Simulation summary

| compound | case | functional | ²⁷Al CQ [MHz] | EFG asymmetry parameter η | ∫(ρ↑ − ρ↓) dV over the atom's Voronoi cell [electrons] | local s-channel spin population (PAW-sphere projection) [electrons] | atomic p spin population ρp (PAW sphere) [electrons] |
|---|---|---|---|---|---|---|---|
| 2H-AlN | Zr_{Al}–Sc_{Al} complex, charge -1, spin 1, about Cs symmetry, nucleus: Al with 4 N at 1.84 to 1.90 Å, 3.19 Å from the atom with the most spin, mean of 2 alike | HSE06 | -3.01 | 0.89 | 0.007 | 0.001 | 0.002 |